DFT results

Formula  Space group  System  Functional  Remark  Result  experiment
RuRhCo2  R-3m  -  MACE-MPA-0 (machine-learned potential)  without LO-TO splitting  highest phonon wavenumber at q = 0 (without LO–TO splitting) 219 cm-1  -
Sr2ZrNbO6  Pmm2  -  GGA-PBEsol  -  mean atomic volume 13.5 A^3/atom  -
Y2TaNbO8  C2  +2.25% biaxial strain in the (010) plane  GGA-PBE  doubtful  strain energy E_s 11.83 meV/atom  -
SnO2  C2/c  -  HSE06 hybrid DFT  -  theoretical energy band gap 2.81 eV  SnO2 (tetragonal, P42/mnm): band gap = 3.6 eV
MnMoO4  Cmmm  -0.5% biaxial strain in the (010) plane  DFT-LDA  -  maximum first-shell bond length around molybdenum 1.979 Å; (010) out-of-plane strain 0.213 %  -
cubic perovskite PbTiO3  -  at 12 GPa  GGA-PBE  -  lowest optical-branch frequency at the BZ center (negative for an imaginary mode) -109.8 cm-1; average electronic part of the relative permittivity 8.427; directionally averaged long-wavelength refractive index 2.903; double refraction (n_e − n_o) 0.000  PbTiO3 (P4mm) at ambient pressure: electronic permittivity = 6.25; PbTiO3 (tetragonal, P4mm) at ambient pressure: refractive index = 2.75 (at 589 nm)
HfZr2TiO8  C222  +1.5% shear strain between [010] and [100]  GGA-PBEsol  -  total (electronic + ionic) dielectric constant 21.6  -
SrAl2TiO6  P4/mmm  -  HSE03  -  theoretical smallest valence-to-conduction band gap at the same k-point 1.498 eV  -